Relaxed structures from a DFT study of these cases:
- Fe on Ga's site with added H near the interface of Si3N4 on the polar faces of GaN
- Fe on Ga's site near the interface of Si3N4 on the polar faces of GaN

They can include metastable forms and reference structures, such as a clean host or a free molecule. Learned potentials proposed many of the starting structures, and made any amorphous part.

A periodic cell (FeGa74H22N146Si50, charge +3, net moment 1 μB), relaxed in r2SCAN:
293
Lattice="11.4786 0 0 -0.4415 11.4701 0 -0.2932 -0.2245 23.9293" pbc="T T T"
H 7.234 10.308 0.015
N 10.159 1.236 0.436
N 0.027 6.63 0.539
N 9.187 4.402 0.683
N 1.689 0.443 0.835
N 6.994 1.969 0.79
N 3.841 2.72 0.828
N 0.76 3.567 0.831
N 6.134 4.982 0.757
N 2.175 8.864 0.806
N 10.539 9.637 0.769
N 4.308 11.099 0.771
N 8.297 7.353 0.918
N 5.27 8.085 0.867
N 3.048 5.776 1.018
N 7.417 10.409 1.003
Ga 8.74 2.494 1.248
Ga 0.388 1.671 1.348
Ga 10.119 7.848 1.335
Ga 9.231 10.975 1.302
Ga 6.534 0.278 1.444
Ga 3.382 0.895 1.44
Ga 5.699 3.168 1.406
Ga 10.941 4.87 1.419
Ga 4.843 6.285 1.417
Ga 1.709 7.093 1.378
Ga 0.837 10.194 1.363
Ga 2.549 3.987 1.489
Ga 7.86 5.557 1.457
Ga 7.009 8.626 1.55
Ga 3.927 9.351 1.47
N 0.353 1.743 3.325
N 8.801 2.496 3.269
N 10.967 4.827 3.337
N 1.699 7.074 3.33
N 10.108 7.842 3.299
N 0.825 10.12 3.342
N 9.225 10.932 3.287
N 6.542 0.193 3.399
N 3.487 0.951 3.387
N 5.658 3.258 3.363
N 2.571 4.004 3.405
N 7.874 5.544 3.376
N 4.803 6.31 3.361
N 3.921 9.363 3.386
N 7.003 8.608 3.454
Ga 1.692 0.463 3.948
Ga 10.535 9.645 3.948
Ga 10.093 1.225 3.99
Ga 7.02 1.99 3.958
Ga 3.916 2.727 4.027
Ga 0.791 3.503 4.001
Ga 9.208 4.255 3.98
Ga 6.107 5.019 4.014
Ga 3.024 5.8 4.002
Ga -0.061 6.594 4.005
Ga 8.35 7.33 4.005
Ga 5.233 8.089 4.046
Ga 2.142 8.861 3.983
Ga 7.465 10.424 4.003
Ga 4.353 11.157 4.044
N 1.71 0.48 5.918
N 7.014 1.98 5.931
N 9.217 4.258 5.934
N 3.021 5.798 5.948
N 8.344 7.335 5.948
N 2.16 8.849 5.925
N 10.559 9.639 5.92
N 10.102 1.197 5.966
N 3.909 2.747 5.972
N 0.811 3.505 5.953
N 6.112 5.031 5.952
N -0.061 6.576 5.952
N 5.229 8.083 5.979
N 7.472 10.402 5.964
N 4.351 11.152 5.99
Ga 7.885 5.539 6.548
Ga 0.871 10.158 6.48
Ga 6.57 0.2 6.591
Ga 3.463 0.968 6.606
Ga 0.386 1.722 6.614
Ga 8.772 2.47 6.587
Ga 5.682 3.239 6.586
Ga 2.578 4.014 6.601
Ga 10.977 4.781 6.583
Ga 4.785 6.293 6.599
Ga 1.712 7.08 6.582
Ga 10.104 7.874 6.558
Ga 7.004 8.615 6.567
Ga 3.906 9.364 6.6
Ga 9.241 10.877 6.614
N 8.777 2.449 8.545
N 5.676 3.23 8.54
N 10.982 4.793 8.539
N 7.868 5.529 8.49
N 4.773 6.28 8.548
N 1.698 7.088 8.529
N 10.057 7.893 8.51
N 6.968 8.61 8.516
N 3.866 9.354 8.544
N 0.949 10.227 8.472
H -0.075 10.255 8.526
N 6.55 0.182 8.557
N 3.474 0.983 8.566
N 0.391 1.718 8.596
N 2.571 4.014 8.562
N 9.238 10.814 8.609
Ga 9.201 4.271 9.124
Ga -0.062 6.594 9.137
Ga 8.27 7.309 9.103
Ga 5.207 8.076 9.138
Ga 10.107 1.176 9.222
Ga 6.997 1.965 9.186
Ga 3.911 2.758 9.211
Ga 0.825 3.512 9.239
Ga 6.115 5.006 9.156
Ga 3.001 5.793 9.2
Ga 2.122 8.84 9.225
Ga 7.418 10.377 9.195
Ga 4.319 11.135 9.171
Ga 1.753 0.506 9.289
Fe 10.197 9.404 9.603
N 9.19 4.337 11.047
N 8.333 7.377 11.024
N 6.131 4.984 11.111
N -0.074 6.638 11.057
N 5.228 8.042 11.075
N 4.268 11.088 11.109
N 10.059 1.233 11.155
N 6.989 1.956 11.156
N 3.895 2.753 11.176
N 0.821 3.524 11.243
N 2.99 5.796 11.159
N 2.12 8.837 11.174
N 7.421 10.389 11.166
N 1.714 0.431 11.257
N 10.526 9.784 11.424
Ga 6.464 0.152 11.712
Ga 8.767 2.564 11.7
Ga 10.949 4.86 11.654
Ga 7.862 5.613 11.716
Ga 4.789 6.25 11.704
Ga 6.98 8.585 11.705
Ga 3.919 9.281 11.748
Ga 5.67 3.213 11.766
Ga 1.662 7.054 11.82
Ga 10.067 7.852 11.776
Ga 3.489 0.957 11.87
Ga 0.345 1.707 11.864
Ga 2.602 4.034 11.896
Ga 0.939 10.123 12.036
Ga 9.077 11.034 11.955
H 3.719 1.108 13.444
H 0.225 1.526 13.403
N 6.118 0.001 13.548
N 8.935 2.95 13.554
N 10.778 5.202 13.583
N 8.065 5.774 13.632
N 4.987 6.102 13.608
N 9.988 7.814 13.649
N 6.973 8.277 13.591
N 1.407 7.101 13.748
N 4.048 8.68 13.74
N 2.986 4.233 13.84
N 9.037 -0.012 13.95
N 5.591 3.128 13.889
H -0.036 4.531 14
N 1.555 9.8 13.96
H 6.573 3.37 14.081
Si 9.136 4.572 14.088
H 4.251 9.618 14.122
Si 8.383 7.414 14.165
Si 5.484 7.62 14.201
Si -0.223 6.826 14.282
Si 4.617 4.645 14.387
H 0.451 2.681 14.462
Si 2.382 8.328 14.491
H 9.34 10.965 14.506
Si 5.645 1.326 14.582
Si 6.97 11.161 14.625
Si 8.844 1.718 14.721
N 0.536 3.428 15.157
N 7.273 1.364 15.295
Si 2.13 3.959 15.318
Si 0.889 10.596 15.252
N 1.527 0.809 15.493
N 10.667 10.654 15.677
N 9.189 4.334 15.756
N 4.662 0.499 15.891
N 10.104 1.847 15.913
N 3.318 2.795 15.886
N 5.688 7.648 15.907
N 8.461 7.854 15.864
N 6.583 10.168 15.929
N -0.391 6.792 16.023
N 4.739 4.838 16.105
Si 10.598 3.474 16.192
N 2.803 8.041 16.175
Si -0.102 0.81 16.285
Si 3.027 1.174 16.253
H 9.015 5.122 16.367
N 1.956 5.293 16.416
Si 7.034 8.583 16.453
Si 9.8 7.589 16.909
Si 4.376 7.944 16.906
N 1.285 10.031 16.888
Si 5.278 10.876 16.924
Si 4.578 3.364 17.009
H 6.448 2.07 17.075
Si 3.459 5.418 17.215
Si 0.489 5.77 17.174
Si -0.366 10.2 17.301
N 4.241 9.597 17.517
N 11.08 4.221 17.624
Si 2.506 9.178 17.607
N 5.711 2.361 17.724
H 6.819 6.04 17.843
N 2.6 1.367 17.905
N 10.302 8.919 17.944
N -0.128 0.323 18.005
N 9.404 6.436 18.1
N 4.077 6.712 18.109
N 6.861 0.124 18.171
H 1.95 0.668 18.246
N 3.499 4.003 18.188
N 7.084 8.766 18.159
N 0.606 6.758 18.602
H 8.75 2.147 18.659
Si 7.932 5.991 18.804
Si 2.673 2.729 18.941
Si 7.379 10.361 18.883
N 9.654 2.209 19.12
Si 10.072 3.889 19.069
Si 5.926 1.268 19.165
N 8.368 4.427 19.346
N 2.114 8.856 19.335
Si 10.368 0.687 19.421
Si 10.569 6.518 19.389
N 8.986 10.676 19.5
Si 6.51 8.128 19.729
Si 10.115 9.301 19.651
Si 4.29 6.291 19.837
Si 1.613 7.278 19.946
N 4.987 -0.066 19.95
N 1.306 3.034 19.964
N 3.827 2.302 20.107
N 10.945 4.982 20.094
N 5.432 4.904 20.163
N 2.576 5.864 20.272
N 7.503 6.86 20.256
N 9.904 7.777 20.331
N 4.901 7.929 20.282
N 6.649 9.758 20.321
N 6.406 2.475 20.374
Si 7.127 4.033 20.439
N 2.149 0.329 20.487
Si 1.145 4.662 20.616
N -0.02 9.892 20.601
Si 1.722 10.073 20.578
Si 3.782 0.74 20.787
Si 4.901 3.371 20.755
Si 4.789 9.739 20.806
Si 1.134 1.597 21.05
N 10.995 0.939 21.134
H -0.382 10.7 21.124
Si 8.695 7.379 21.478
H 0.18 8.244 21.53
N 0.715 7.375 21.57
N 3.14 9.887 21.674
Si 7.267 10.1 21.919
N 8.367 0.293 22.141
N 7.369 4.301 22.176
N 0.808 4.843 22.342
N 8.207 8.75 22.333
N 4.507 3.653 22.413
N 9.552 6.027 22.366
N 5.535 10.149 22.407
H 7.564 0.835 22.486
N 4.086 0.947 22.464
Si 9.807 1.26 22.491
N 1.679 2.303 22.533
N 10.133 3.041 22.517
H 5.496 6.124 22.565
Si -0.164 6.244 22.638
Si 8.976 4.398 22.835
Si 5.799 4.723 22.931
Si 4.058 10.834 22.95
Si 3.429 2.404 23.032
Si 0.381 3.352 23.034
H 1.931 8.638 23.712
H 10.165 9.396 23.677
H 7.947 7.285 23.836
H 5.034 7.922 23.777

A periodic cell (FeGa74H22N146Si50, charge +3, net moment 1 μB), relaxed in r2SCAN:
293
Lattice="11.4786 0 0 -0.4415 11.4701 0 -0.2932 -0.2245 23.9293" pbc="T T T"
H 7.178 10.307 0.019
N 10.146 1.233 0.437
N 0.02 6.631 0.538
N 9.17 4.403 0.679
N 6.973 1.966 0.797
N 3.828 2.713 0.836
N 0.748 3.566 0.835
N 6.117 4.981 0.76
N 2.156 8.861 0.823
N 10.525 9.635 0.767
N 4.29 11.092 0.784
N 1.672 0.441 0.879
N 3.039 5.78 0.918
N 8.284 7.353 0.92
N 5.247 8.082 0.887
N 7.393 10.404 1.002
Ga 8.719 2.501 1.23
Ga 10.112 7.84 1.326
Ga 9.208 10.969 1.281
Ga 6.513 0.276 1.447
Ga 0.372 1.688 1.352
Ga 5.678 3.174 1.403
Ga 10.931 4.879 1.403
Ga 4.763 6.269 1.406
Ga 1.751 7.048 1.364
Ga 0.823 10.175 1.368
Ga 3.375 0.904 1.454
Ga 2.565 4.06 1.458
Ga 7.833 5.558 1.45
Ga 6.983 8.616 1.548
Ga 3.904 9.342 1.49
N 0.334 1.746 3.34
N 8.77 2.51 3.254
N 10.945 4.842 3.324
N 1.679 7.093 3.348
N 10.086 7.848 3.296
N 9.197 10.931 3.271
N 6.513 0.197 3.406
N 3.454 0.946 3.412
N 5.631 3.259 3.369
N 2.561 4.004 3.397
N 7.855 5.548 3.375
N 4.798 6.316 3.376
N 3.891 9.365 3.415
N 0.8 10.124 3.351
N 6.982 8.61 3.458
Ga 10.051 1.232 3.942
Ga 6.992 1.998 3.947
Ga 10.509 9.647 3.934
Ga 1.662 0.45 3.966
Ga 3.885 2.731 4.026
Ga 0.784 3.532 3.955
Ga 9.191 4.267 3.964
Ga 6.085 5.025 4.01
Ga 3.012 5.806 3.97
Ga -0.072 6.607 3.992
Ga 8.331 7.332 3.995
Ga 5.211 8.083 4.047
Ga 2.107 8.867 4.012
Ga 7.437 10.424 3.985
Ga 4.328 11.156 4.055
N 10.037 1.211 5.916
N 6.982 1.986 5.928
N 0.79 3.551 5.91
N 9.197 4.27 5.925
N 3.008 5.802 5.94
N -0.081 6.596 5.949
N 8.324 7.34 5.949
N 10.515 9.646 5.908
N 1.643 0.466 5.978
N 3.874 2.727 5.99
N 6.095 5.024 5.959
N 5.206 8.092 5.989
N 2.107 8.883 5.978
N 7.439 10.407 5.953
N 4.322 11.158 6.013
Ga 0.304 1.782 6.464
Ga 7.865 5.546 6.545
Ga 10.081 7.88 6.544
Ga 6.551 0.207 6.579
Ga 3.415 0.952 6.616
Ga 8.733 2.493 6.567
Ga 5.649 3.236 6.588
Ga 2.559 4.022 6.584
Ga 10.954 4.808 6.563
Ga 4.771 6.293 6.589
Ga 1.701 7.08 6.571
Ga 6.983 8.619 6.557
Ga 3.879 9.366 6.604
Ga 0.775 10.149 6.591
Ga 9.203 10.895 6.559
H 1.148 1.411 8.5
N 0.26 1.905 8.462
N 8.767 2.471 8.531
N 5.649 3.213 8.548
N 10.962 4.847 8.522
N 7.877 5.561 8.489
N 4.785 6.277 8.541
N 1.716 7.055 8.521
N 10.108 7.989 8.527
N 6.984 8.623 8.509
N 6.586 0.181 8.554
N 3.421 0.915 8.607
N 2.57 3.997 8.553
N 3.872 9.349 8.556
N 0.735 10.084 8.636
N 9.292 10.839 8.565
Ga 9.197 4.297 9.123
Ga -0.051 6.622 9.14
Ga 8.301 7.349 9.116
Ga 5.228 8.062 9.145
Ga 10.077 1.204 9.211
Ga 6.995 1.977 9.194
Ga 3.884 2.734 9.245
Ga 0.815 3.622 9.247
Ga 6.121 5.002 9.157
Ga 3.028 5.772 9.199
Ga 7.449 10.362 9.205
Ga 4.386 11.111 9.186
Ga 2.161 8.756 9.254
Fe 10.518 9.632 9.303
Ga 2.007 0.068 9.567
N 9.205 4.336 11.041
N -0.051 6.636 11.049
N 8.355 7.374 11.02
N 10.084 1.234 11.127
N 6.149 4.977 11.105
N 3.014 5.788 11.142
N 5.253 8.04 11.075
N 4.287 11.087 11.123
N 7.006 1.955 11.154
N 3.903 2.738 11.194
N 0.832 3.527 11.226
N 2.157 8.824 11.196
N 7.451 10.388 11.156
N 10.591 9.771 11.295
N 1.754 0.386 11.388
Ga 6.499 0.153 11.727
Ga 8.783 2.565 11.7
Ga 10.957 4.868 11.663
Ga 7.878 5.617 11.717
Ga 4.807 6.242 11.713
Ga 10.096 7.887 11.722
Ga 7.005 8.579 11.71
Ga 5.685 3.214 11.79
Ga 1.688 7.028 11.832
Ga 3.952 9.271 11.78
Ga 0.355 1.722 11.86
Ga 2.614 4.044 11.937
Ga 9.135 11.003 11.906
Ga 3.547 0.967 11.954
Ga 0.935 10.042 12.126
H 0.229 1.521 13.39
H 3.767 1.111 13.513
N 8.966 2.946 13.544
N 6.126 -0.007 13.551
N 10.803 5.2 13.584
N 8.099 5.778 13.625
N 5.023 6.093 13.603
N 10.013 7.827 13.612
N 6.994 8.277 13.589
N 1.417 7.109 13.742
N 2.969 4.259 13.808
N 4.072 8.671 13.752
N 9.053 -0.02 13.927
N 5.599 3.125 13.875
H -0.006 4.535 14.009
N 1.581 9.786 13.989
H 6.571 3.38 14.095
Si 9.16 4.569 14.085
H 4.274 9.603 14.149
Si 8.412 7.422 14.15
Si 5.511 7.599 14.204
Si -0.207 6.833 14.269
Si 4.578 4.64 14.369
H 0.46 2.658 14.463
Si 2.404 8.307 14.504
H 9.351 10.959 14.488
Si 5.639 1.322 14.595
Si 6.985 11.158 14.622
Si 8.859 1.711 14.713
N 0.557 3.407 15.152
N 7.288 1.36 15.283
Si 2.177 3.909 15.283
Si 0.908 10.588 15.274
N 1.537 0.798 15.498
N 9.209 4.319 15.748
N 10.683 10.637 15.681
N 4.675 0.46 15.902
N 10.117 1.83 15.906
N 3.368 2.745 15.864
N 5.709 7.638 15.91
N 8.484 7.855 15.852
N 6.603 10.163 15.928
N -0.38 6.785 16.012
N 4.726 4.828 16.094
Si 10.621 3.456 16.181
N 2.818 8.025 16.181
Si -0.088 0.798 16.288
Si 3.035 1.169 16.278
H 9.032 5.102 16.364
N 1.964 5.256 16.402
Si 7.053 8.579 16.448
Si 9.814 7.579 16.902
Si 4.393 7.919 16.911
N 1.299 10.017 16.905
Si 5.286 10.858 16.923
Si 4.56 3.339 16.992
H 6.451 2.065 17.083
Si 3.459 5.393 17.208
Si 0.507 5.746 17.155
Si -0.356 10.189 17.306
N 4.259 9.571 17.528
N 11.082 4.206 17.619
Si 2.524 9.16 17.612
N 5.71 2.354 17.727
H 6.817 6.034 17.843
N 2.603 1.341 17.924
N 10.309 8.907 17.945
N -0.133 0.308 18.008
N 9.407 6.431 18.096
N 4.078 6.691 18.11
N 6.858 0.111 18.175
N 3.504 3.993 18.199
N 7.098 8.758 18.157
H 2.055 0.598 18.333
N 0.613 6.74 18.589
H 8.744 2.132 18.661
Si 7.936 5.977 18.797
Si 2.676 2.717 18.937
Si 7.378 10.354 18.885
N 9.65 2.196 19.119
Si 10.071 3.874 19.059
Si 5.917 1.261 19.16
N 8.367 4.417 19.345
N 2.117 8.841 19.34
Si 10.368 0.678 19.42
Si 10.58 6.499 19.377
N 8.985 10.665 19.504
Si 10.112 9.297 19.642
Si 6.51 8.123 19.721
Si 4.288 6.27 19.832
Si 1.617 7.259 19.935
N 4.982 -0.083 19.958
N 1.308 3.017 19.97
N 3.824 2.286 20.114
N 10.945 4.968 20.083
N 5.437 4.893 20.166
N 7.517 6.862 20.25
N 2.574 5.852 20.278
N 9.897 7.764 20.323
N 4.906 7.913 20.28
N 6.648 9.748 20.323
N 6.405 2.46 20.375
Si 7.124 4.02 20.438
N 2.144 0.307 20.504
Si 1.144 4.643 20.619
N -0.027 9.872 20.607
Si 1.724 10.053 20.587
Si 3.779 0.728 20.794
Si 4.9 3.357 20.757
Si 4.786 9.724 20.81
N 10.99 0.924 21.136
Si 1.131 1.584 21.054
H -0.391 10.679 21.133
N 0.684 7.355 21.545
Si 8.693 7.364 21.49
H 0.17 8.236 21.523
N 3.137 9.862 21.685
Si 7.264 10.091 21.923
N 8.361 0.282 22.14
N 7.358 4.297 22.174
N 0.784 4.824 22.331
N 8.21 8.741 22.334
N 4.507 3.634 22.412
N 9.546 6.016 22.363
N 5.532 10.137 22.413
H 7.554 0.828 22.468
N 4.074 0.93 22.473
Si 9.798 1.255 22.488
N 1.667 2.284 22.545
N 10.117 3.03 22.514
H 5.486 6.12 22.562
Si -0.169 6.226 22.645
Si 8.962 4.388 22.833
Si 5.781 4.72 22.936
Si 3.424 2.397 23.041
Si 0.373 3.343 23.038
Si 4.05 10.82 22.96
H 1.929 8.635 23.73
H 10.161 9.389 23.674
H 7.929 7.286 23.839
H 4.992 7.919 23.796

A periodic cell (FeGa74H22N146Si50, charge +4), relaxed in r2SCAN:
293
Lattice="11.4786 0 0 -0.4415 11.4701 0 -0.2932 -0.2245 23.9293" pbc="T T T"
H 7.192 10.281 0.021
N 10.156 1.236 0.43
N 0.03 6.628 0.532
N 9.182 4.404 0.687
N 6.991 1.966 0.798
N 3.842 2.719 0.831
N 0.759 3.573 0.833
N 6.131 4.979 0.764
N 10.544 9.638 0.804
N 4.306 11.097 0.773
N 1.681 0.436 0.94
N 3.06 5.767 0.895
N 8.293 7.348 0.921
N 5.274 8.073 0.882
N 2.165 8.861 0.852
N 7.404 10.398 1.002
Ga 0.373 1.702 1.346
Ga 8.732 2.503 1.251
Ga 1.769 7.024 1.344
Ga 10.12 7.825 1.315
Ga 9.211 10.981 1.278
Ga 3.405 0.912 1.442
Ga 5.694 3.174 1.41
Ga 10.943 4.873 1.421
Ga 4.772 6.264 1.412
Ga 0.839 10.174 1.413
Ga 6.533 0.275 1.452
Ga 2.576 4.061 1.469
Ga 7.844 5.556 1.464
Ga 3.94 9.34 1.465
Ga 7.003 8.612 1.566
N 0.329 1.772 3.322
N 8.791 2.506 3.273
N 10.96 4.838 3.343
N 1.689 7.055 3.326
N 10.095 7.825 3.284
N 9.197 10.955 3.268
N 6.533 0.199 3.408
N 3.505 0.962 3.389
N 5.657 3.264 3.371
N 2.568 3.994 3.409
N 7.872 5.548 3.386
N 4.811 6.315 3.381
N 3.941 9.366 3.385
N 7.012 8.612 3.474
N 0.818 10.121 3.462
Ga 1.701 0.544 3.879
Ga 2.196 8.793 3.932
Ga 10.446 9.625 3.873
Ga 10.079 1.241 3.987
Ga 7.011 1.999 3.964
Ga 3.915 2.743 4.036
Ga 0.793 3.528 4.004
Ga 9.205 4.265 3.986
Ga 6.102 5.028 4.023
Ga 3.03 5.789 3.985
Ga -0.06 6.6 4.01
Ga 8.347 7.323 4.021
Ga 7.446 10.432 4.009
Ga 5.242 8.077 4.057
Ga 4.351 11.158 4.055
N 1.697 0.505 5.903
N 7.006 1.985 5.938
N 9.213 4.27 5.94
N 3.018 5.802 5.95
N 2.167 8.837 5.911
N 10.492 9.636 5.87
Ga 0.829 10.152 5.886
N 10.097 1.215 5.966
N 3.899 2.739 5.988
N 0.804 3.513 5.962
N 6.112 5.034 5.966
N -0.07 6.593 5.971
N 8.353 7.347 5.977
N 5.224 8.096 5.994
N 7.465 10.415 5.978
N 4.339 11.157 6.003
Ga 6.56 0.211 6.603
Ga 3.45 0.963 6.627
Ga 0.375 1.738 6.627
Ga 8.759 2.489 6.589
Ga 5.673 3.243 6.597
Ga 2.575 4.02 6.606
Ga 10.972 4.789 6.593
Ga 7.882 5.547 6.565
Ga 4.782 6.297 6.603
Ga 1.711 7.074 6.594
Ga 10.109 7.886 6.588
Ga 6.998 8.622 6.579
Ga 3.9 9.374 6.615
Ga 9.228 10.911 6.594
H 0.597 10.183 7.89
N 8.765 2.471 8.546
N 10.981 4.812 8.547
N 7.882 5.564 8.504
N 1.711 7.094 8.536
N 6.973 8.623 8.524
N 6.549 0.184 8.568
N 3.413 0.946 8.589
N 0.389 1.729 8.606
N 5.662 3.228 8.551
N 2.569 4.014 8.567
N 4.779 6.285 8.551
N 10.11 8.002 8.6
N 3.851 9.359 8.555
N 9.277 10.832 8.624
N 0.681 10.127 8.906
Ga 9.2 4.294 9.138
Ga 8.291 7.35 9.137
Ga 5.21 8.076 9.149
Ga 10.103 1.237 9.229
Ga 6.989 1.974 9.199
Ga 3.892 2.746 9.225
Ga 6.12 5.013 9.163
Ga 3.013 5.788 9.207
Ga -0.041 6.602 9.161
Ga 7.413 10.374 9.213
Ga 4.305 11.137 9.193
Ga 0.827 3.529 9.255
Ga 2.147 8.812 9.289
Ga 1.696 0.511 9.385
Fe 10.433 9.641 9.361
N 8.328 7.369 11.04
N 9.191 4.338 11.056
N 6.133 4.982 11.114
N -0.061 6.629 11.066
N 5.234 8.045 11.082
N 4.262 11.092 11.126
N 10.059 1.24 11.154
N 6.988 1.957 11.163
N 3.89 2.749 11.185
N 2.999 5.794 11.155
N 2.151 8.818 11.217
N 7.412 10.389 11.163
N 1.711 0.444 11.337
N 0.82 3.523 11.255
N 10.522 9.726 11.251
Ga 6.464 0.156 11.718
Ga 8.761 2.568 11.71
Ga 10.949 4.861 11.667
Ga 7.86 5.614 11.725
Ga 4.793 6.249 11.709
Ga 10.073 7.866 11.725
Ga 6.985 8.582 11.714
Ga 5.666 3.216 11.777
Ga 1.674 7.035 11.839
Ga 3.939 9.283 11.781
Ga 3.5 0.967 11.904
Ga 0.331 1.725 11.906
Ga 2.602 4.043 11.922
Ga 9.085 11.015 11.891
Ga 0.945 10.102 12.027
H 0.159 1.535 13.435
N 6.107 -0.02 13.547
H 3.798 1.134 13.48
N 8.934 2.958 13.558
N 10.781 5.208 13.593
N 8.076 5.787 13.638
N 5.007 6.101 13.608
N 9.999 7.835 13.62
N 6.977 8.29 13.6
N 2.969 4.263 13.822
N 1.408 7.103 13.757
N 4.057 8.68 13.759
N 9.034 -0.018 13.925
N 5.588 3.13 13.879
H -0.028 4.543 14.014
N 1.55 9.796 13.959
H 6.565 3.374 14.089
Si 9.139 4.578 14.094
H 4.262 9.615 14.148
Si 8.397 7.431 14.154
Si 5.494 7.613 14.206
Si -0.225 6.837 14.272
Si 4.59 4.642 14.372
H 0.445 2.678 14.464
Si 2.384 8.327 14.488
H 9.335 10.961 14.482
Si 5.614 1.319 14.563
Si 6.968 11.157 14.614
Si 8.837 1.714 14.712
N 0.542 3.419 15.163
N 7.261 1.357 15.276
Si 2.153 3.932 15.294
Si 0.884 10.593 15.251
N 1.522 0.803 15.492
N 10.662 10.647 15.676
N 9.192 4.335 15.761
N 4.658 0.477 15.899
N 10.095 1.841 15.91
N 3.336 2.765 15.876
N 5.696 7.641 15.915
N 8.473 7.862 15.858
N 6.587 10.166 15.928
N -0.387 6.796 16.02
N 4.728 4.831 16.099
Si 10.6 3.466 16.186
N 2.808 8.037 16.179
Si -0.107 0.807 16.279
Si 3.018 1.171 16.264
H 9.024 5.124 16.37
N 1.961 5.273 16.419
Si 7.041 8.583 16.447
Si 9.804 7.589 16.904
Si 4.383 7.927 16.912
N 1.282 10.023 16.888
Si 5.279 10.873 16.913
Si 4.558 3.345 16.988
H 6.445 2.064 17.075
Si 3.463 5.404 17.213
Si 0.491 5.759 17.161
Si -0.37 10.199 17.297
N 4.237 9.588 17.515
N 11.074 4.216 17.623
Si 2.501 9.171 17.607
N 5.693 2.338 17.716
H 6.812 6.04 17.844
N 2.592 1.347 17.917
N 10.302 8.917 17.947
N -0.137 0.319 18.003
N 9.403 6.444 18.103
N 4.074 6.703 18.112
N 6.85 0.114 18.172
N 3.506 3.997 18.198
N 7.086 8.764 18.157
H 1.982 0.631 18.289
N 0.605 6.75 18.597
H 8.747 2.141 18.651
Si 7.932 5.986 18.796
Si 2.671 2.718 18.937
Si 7.376 10.359 18.883
N 9.647 2.206 19.122
Si 10.067 3.882 19.06
Si 5.91 1.259 19.157
N 8.368 4.428 19.347
N 2.111 8.85 19.335
Si 10.366 0.689 19.418
Si 10.572 6.514 19.385
N 8.981 10.677 19.503
Si 10.108 9.31 19.642
Si 6.51 8.132 19.721
Si 4.286 6.283 19.834
Si 1.613 7.268 19.939
N 4.983 -0.081 19.956
N 1.312 3.025 19.971
N 3.834 2.287 20.097
N 10.948 4.979 20.081
N 5.437 4.903 20.155
N 2.574 5.861 20.273
N 7.514 6.869 20.254
N 9.89 7.779 20.33
N 4.904 7.923 20.279
N 6.649 9.755 20.323
N 6.403 2.475 20.352
Si 7.131 4.031 20.441
N 2.143 0.317 20.494
Si 1.149 4.652 20.619
N -0.029 9.881 20.609
Si 1.72 10.063 20.583
Si 4.897 3.369 20.75
Si 3.776 0.733 20.79
Si 4.787 9.727 20.811
N 10.989 0.931 21.133
Si 1.129 1.59 21.055
H -0.395 10.686 21.138
N 0.681 7.362 21.542
Si 8.69 7.372 21.497
H 0.168 8.245 21.525
N 3.136 9.874 21.679
Si 7.264 10.103 21.922
N 8.359 0.293 22.144
N 7.363 4.294 22.174
N 0.788 4.829 22.325
N 8.204 8.749 22.338
N 4.514 3.638 22.404
N 9.547 6.02 22.361
N 5.533 10.146 22.407
H 7.563 0.825 22.52
N 4.077 0.94 22.465
Si 9.8 1.263 22.489
N 1.671 2.286 22.545
N 10.124 3.037 22.512
H 5.495 6.117 22.559
Si -0.168 6.228 22.645
Si 8.967 4.389 22.84
Si 5.788 4.721 22.944
Si 3.429 2.407 23.041
Si 0.379 3.35 23.039
Si 4.056 10.831 22.956
H 10.222 9.409 23.709
H 7.922 7.277 23.841
H 5.037 7.897 23.792
H 1.908 8.66 23.757
